Q: What does PBE give for potassium cyanide [No. 44]?
A: The net magnetic moment μ is 0.00 μB/atom.

Task: estimate the r²SCAN result for LiTe [No. 132].
Answer: net magnetic moment μ 0.00 μB/atom

Q: What does r²SCAN give for CdNi4Zr [No. 186]?
A: The net magnetic moment μ is 0.00 μB/atom.

Task: estimate the r²SCAN result for Zn2CaGe2 [No. 139].
Answer: net magnetic moment μ 0.00 μB/atom

Task: estimate the r2SCANh result for AgRbCsF6 [No. 119].
Answer: net magnetic moment μ 0.00 μB/atom

Task: estimate the r²SCAN result for Ir2Fe [No. 71].
Answer: net magnetic moment μ 0.87 μB/atom

Task: estimate the r²SCAN result for Al4Os3Si [No. 123].
Answer: net magnetic moment μ 0.00 μB/atom

Q: What does r2SCAN+rVV10 give for TlY2AsSe2 [R-3m]?
A: The net magnetic moment μ is 0.00 μB/atom.